How well do first-principles methods describe Ag8GeS6 (Pna21)?

Density. Calculations give 6.2 g/cm³ with r²SCAN and 6.05 g/cm³ with HSE06. Measurements give 6.29 g/cm³ (argyrodite).